RPBE on r2SCAN geometries gives Be impurity in cubic Mo<sub>3</sub>Si [Pm-3n] (Δμ<sub>i</sub> ≤ 0 and vacancy E<sub>f</sub> ≥ 0 as the only bounds on the rich limits, no limits from other compounds) (remark: the same calculation in r2SCAN missed its lab check; this route is in doubt) an activation energy for Mo-vacancy-mediated diffusion at equilibrium under Mo-rich conditions, referenced to the most stable site of 5.03 eV and an activation energy for Mo-vacancy-mediated diffusion at equilibrium under Si-rich conditions, referenced to the most stable site of 2.99 eV.
RPBE on r2SCAN geometries gives Mg impurity in hexagonal CMo [P-6m2] (Δμ<sub>i</sub> ≤ 0 and vacancy E<sub>f</sub> ≥ 0 as the only bounds on the rich limits, no limits from other compounds) (remark: the same calculation in r2SCAN missed its lab check) an activation energy for Mo-vacancy-mediated diffusion at equilibrium under Mo-rich conditions, referenced to the most stable site of 7.94 eV and an activation energy for Mo-vacancy-mediated diffusion at equilibrium under C-rich conditions, referenced to the most stable site of 7.57 eV.